Calculated properties

1. BaSr₂O₃ (P3̄m1, No. 164): r²SCAN stiffness coefficient c11 150 GPa, stiffness coefficient c12 51.8 GPa, stiffness coefficient c13 55.4 GPa, stiffness coefficient c33 153 GPa, stiffness coefficient c44 53.0 GPa, stiffness coefficient c14 4.9 GPa
2. Ca2CoRhO6 (P-1): r2SCAN+U stiffness coefficient c24 20.7 GPa, stiffness coefficient c25 3.0 GPa, stiffness coefficient c26 17.7 GPa, stiffness coefficient c34 4.1 GPa, stiffness coefficient c35 13.7 GPa, stiffness coefficient c36 21.4 GPa
3. Ca₃AgAl₃Ge₂ (P6̄2m, No. 189): r²SCAN stiffness coefficient c11 121 GPa, stiffness coefficient c12 33.5 GPa, stiffness coefficient c13 31.1 GPa, stiffness coefficient c33 142 GPa, stiffness coefficient c44 62.2 GPa
4. K₃EuV₂O₈ (P2₁/m, No. 11): r²SCAN stiffness coefficient c44 13.2 GPa, stiffness coefficient c55 22.7 GPa, stiffness coefficient c66 17.9 GPa, stiffness coefficient c15 0.8 GPa, stiffness coefficient c25 1.7 GPa, stiffness coefficient c35 -1.4 GPa
5. Sr₂NiRh₄Sb₃ (P4̄m2, No. 115): r²SCAN stiffness coefficient c11 146 GPa, stiffness coefficient c12 74.8 GPa, stiffness coefficient c13 98.8 GPa, stiffness coefficient c33 155 GPa, stiffness coefficient c44 43.2 GPa, stiffness coefficient c66 33.0 GPa
6. Cr₂MnB₂ (P4/mbm, No. 127): r²SCAN stiffness coefficient c11 490 GPa, stiffness coefficient c12 75.5 GPa, stiffness coefficient c13 134 GPa, stiffness coefficient c33 473 GPa, stiffness coefficient c44 238 GPa, stiffness coefficient c66 210 GPa
7. Sc₃SnS₆ (R3̄, No. 148): r²SCAN stiffness coefficient c11 107 GPa, stiffness coefficient c12 41.6 GPa, stiffness coefficient c13 58.7 GPa, stiffness coefficient c33 126 GPa, stiffness coefficient c44 29.2 GPa, stiffness coefficient c14 -3.7 GPa
8. (C₆H₁₀N₂)Cl₂ (P1̄, No. 2): r2SCAN+rVV10 stiffness coefficient c44 13.0 GPa, stiffness coefficient c55 13.5 GPa, stiffness coefficient c66 9.0 GPa, stiffness coefficient c14 0.4 GPa, stiffness coefficient c15 2.1 GPa, stiffness coefficient c16 3.4 GPa
9. ZnFeSnO₄ (Imma, No. 74): r2SCAN+U stiffness coefficient c44 77.0 GPa, stiffness coefficient c55 64.9 GPa, stiffness coefficient c66 3.3 GPa
10. ScTiTa₂C₄ (P2/m, No. 10): r²SCAN stiffness coefficient c46 10.6 GPa
11. Sc₂ZnIn (P4/mmm, No. 123): r²SCAN stiffness coefficient c11 107 GPa, stiffness coefficient c12 61.5 GPa, stiffness coefficient c13 65.4 GPa, stiffness coefficient c33 102 GPa, stiffness coefficient c44 75.0 GPa, stiffness coefficient c66 72.2 GPa
12. vacancy-ordered double perovskite Cs₂TiCl₆: r2SCAN+rVV10 stiffness coefficient c11 23.8 GPa, stiffness coefficient c12 12.1 GPa, stiffness coefficient c44 10.6 GPa
13. PdPt6Al (P4/mmm): r²SCAN stiffness coefficient c11 308 GPa, stiffness coefficient c12 223 GPa, stiffness coefficient c13 210 GPa, stiffness coefficient c33 331 GPa, stiffness coefficient c44 85.4 GPa, stiffness coefficient c66 102 GPa
14. MgInAlTe₄ (I4̄, No. 82): r2SCAN+rVV10 stiffness coefficient c11 42.5 GPa, stiffness coefficient c12 22.7 GPa, stiffness coefficient c13 23.8 GPa, stiffness coefficient c33 43.6 GPa, stiffness coefficient c44 22.9 GPa, stiffness coefficient c66 22.7 GPa
15. Na₂ZnSn₂S₆ (Fdd2, No. 43): r2SCAN+rVV10 stiffness coefficient c11 59.7 GPa, stiffness coefficient c12 16.8 GPa, stiffness coefficient c13 23.3 GPa, stiffness coefficient c22 47.7 GPa, stiffness coefficient c23 16.3 GPa, stiffness coefficient c33 39.0 GPa
16. MnSc₂VO₆ (P1, No. 1): r2SCAN+U stiffness coefficient c24 -10.0 GPa, stiffness coefficient c25 -3.2 GPa, stiffness coefficient c26 1.2 GPa, stiffness coefficient c34 0.1 GPa, stiffness coefficient c35 -6.9 GPa, stiffness coefficient c36 3.2 GPa
17. LiMo₆Cl₁₃ (P1̄, No. 2): r2SCAN+U stiffness coefficient c11 18.0 GPa, stiffness coefficient c12 3.5 GPa, stiffness coefficient c13 6.7 GPa, stiffness coefficient c22 12.6 GPa, stiffness coefficient c23 5.6 GPa, stiffness coefficient c33 23.0 GPa
18. SmRhSi₃ (I4mm, No. 107): r²SCAN stiffness coefficient c11 203 GPa, stiffness coefficient c12 82.6 GPa, stiffness coefficient c13 90.8 GPa, stiffness coefficient c33 228 GPa, stiffness coefficient c44 68.2 GPa, stiffness coefficient c66 55.7 GPa
19. La₃Co₂Sn₇ (Cmmm, No. 65): r²SCAN stiffness coefficient c44 36.1 GPa, stiffness coefficient c55 50.8 GPa, stiffness coefficient c66 34.8 GPa
20. CaLa₃Sn₂ (Ibam, No. 72): r²SCAN stiffness coefficient c44 23.8 GPa, stiffness coefficient c55 18.7 GPa, stiffness coefficient c66 22.7 GPa
21. Hf₂CrPt₉ (P4/mmm, No. 123): r²SCAN stiffness coefficient c11 342 GPa, stiffness coefficient c12 194 GPa, stiffness coefficient c13 191 GPa, stiffness coefficient c33 343 GPa, stiffness coefficient c44 125 GPa, stiffness coefficient c66 131 GPa
22. BaNi₂Zn (R3̄m, No. 166): r²SCAN stiffness coefficient c11 149 GPa, stiffness coefficient c12 61.1 GPa, stiffness coefficient c13 24.5 GPa, stiffness coefficient c33 99.1 GPa, stiffness coefficient c44 10.4 GPa, stiffness coefficient c14 0.7 GPa
23. C₂₀H₂₀Cl₂N₂O₄ (P1̄, No. 2): r2SCAN+rVV10 stiffness coefficient c24 -3.8 GPa, stiffness coefficient c25 2.8 GPa, stiffness coefficient c26 0.4 GPa, stiffness coefficient c34 4.3 GPa, stiffness coefficient c35 -1.3 GPa, stiffness coefficient c36 0.8 GPa
24. Ag₂SbTe₅ (P1̄, No. 2): r2SCAN+rVV10 stiffness coefficient c11 105 GPa, stiffness coefficient c12 32.3 GPa, stiffness coefficient c13 32.0 GPa, stiffness coefficient c22 104 GPa, stiffness coefficient c23 27.5 GPa, stiffness coefficient c33 107 GPa
25. Y₄SiAsS₂ (P2/m, No. 10): r²SCAN stiffness coefficient c46 16.9 GPa
26. TiNbSbO₆ (P1̄, No. 2): r²SCAN stiffness coefficient c44 64.4 GPa, stiffness coefficient c55 65.1 GPa, stiffness coefficient c66 64.2 GPa, stiffness coefficient c14 -1.1 GPa, stiffness coefficient c15 2.5 GPa, stiffness coefficient c16 0.6 GPa
27. Au₂SeBr₃ (P1̄, No. 2): r2SCAN+rVV10 stiffness coefficient c11 34.8 GPa, stiffness coefficient c12 16.4 GPa, stiffness coefficient c13 15.1 GPa, stiffness coefficient c22 24.5 GPa, stiffness coefficient c23 12.0 GPa, stiffness coefficient c33 53.6 GPa
28. BaPd₂GeSe₄ (I4̄2m, No. 121): r2SCAN+rVV10 stiffness coefficient c11 113 GPa, stiffness coefficient c12 77.6 GPa, stiffness coefficient c13 39.8 GPa, stiffness coefficient c33 62.2 GPa, stiffness coefficient c44 14.4 GPa, stiffness coefficient c66 45.2 GPa
29. Y₄NiIr₃ (Pmmm, No. 47): r²SCAN stiffness coefficient c11 184 GPa, stiffness coefficient c12 92.4 GPa, stiffness coefficient c13 90.4 GPa, stiffness coefficient c22 200 GPa, stiffness coefficient c23 89.8 GPa, stiffness coefficient c33 198 GPa
30. CmTaO₄ (P2/c, No. 13): r²SCAN stiffness coefficient c46 -10.5 GPa
31. CaMgB6O8(OH)6·3H2O (P2/c): r²SCAN stiffness coefficient c44 27.2 GPa, stiffness coefficient c55 31.3 GPa, stiffness coefficient c66 39.0 GPa, stiffness coefficient c15 -10.2 GPa, stiffness coefficient c25 8.1 GPa, stiffness coefficient c35 -7.0 GPa
32. Sr₄Au₃Sn (Pmm2, No. 25): r²SCAN stiffness coefficient c44 18.4 GPa, stiffness coefficient c55 13.6 GPa, stiffness coefficient c66 27.4 GPa